DFT results

Within MACE-MPA-0 (machine-learned potential), CaAu2Se2 in P-3m1 is found to have a bulk modulus B0 of 40 GPa.